Calculated properties

## hydrogen-occupied oxygen vacancy (one H) in a-Al-Sn-Zn-O, metal atomic ratio Al:Sn:Zn = 1:2:4
DD-PBE0 results
remark: a learned potential made the glass; not checked against measurements
spread (1σ) over sites in the reaction energy per H of H2 gas filling the vacancy, with charge 0 empty and +1 filled and the Fermi energy at the CBM: 0.46 eV
spread (1σ) over sites in the reaction energy per H of H2 gas filling the vacancy, with charge +2 empty and +1 filled and the Fermi energy at the CBM: 0.30 eV